Computed values

Within PBEsol, RuCoSi2Sb2 in R3m (+1% biaxial strain in the (0001) plane) is found to have a strain normal to the (0001) plane of -1.440 %. La$_2$FeAlO$_6$ in P4/mmm was studied in PBE, where its density of states within about 0.2 eV of the Fermi level equals 0.248 states/eV per atom, its spin polarisation near the Fermi level equals -58.43 % and its largest spin moment on one atom equals 2.286 μB.